First-principles data

Calculations on GeHfSn2O8 (P-4m2) with DFT (PBEsol) (remark: doubtful: the cell and its end members may not have kept one structure) yield a mixing enthalpy with respect to P-4m2 GeHf3O8 and P-4m2 GeSn3O8 of -12.45 meV atom⁻¹.